Calculated properties

[r²SCAN+D3(BJ)-ATM+SOC] Ca2AgO6At in R3, chlorine dopant on an astatine site (Cl_{At}), 1 in 4 (remark: doubtful: it includes the strain energy of another functional's geometry): energy of substitution = 3.98 eV